Simulation summary

According to PBE, wurtzite BeTe in P63mc has a lattice parameter along the a axis of 3.993 Å, a c-axis length of 6.591 Å, a calculated density of 4.984 g/cm³ and a mean nearest-neighbour distance of 2.451 Å. When BeTe (zincblende, F-43m) is measured, the density is 5.09 g/cm³ (calculated density).